| compound | symmetry | case | functional | helium interstitial migration energy along the most favorable pathway [eV] |
|---|---|---|---|---|
| rhombohedral Al8Ni7Sr | No. 160 | ion: He, by: interstitial, directions: 1 | r2SCAN (on a learned potential's structures, which DFT didn't relax again where its forces were small, with any size correction from that potential's own relaxations) | 1.20 |